{"formula": "YNi2SiGe", "sg": "P4/nmm", "case": "1 + 1 superlattice", "xc": "HSE12s", "cell volume per atom [Å^3/atom]": 15.1}
{"formula": "Zn2STe", "sg": "I-42d", "xc": "PET-MAD-S 1.6 (machine-learned potential)", "cell volume per atom [Å^3/atom]": 23.7}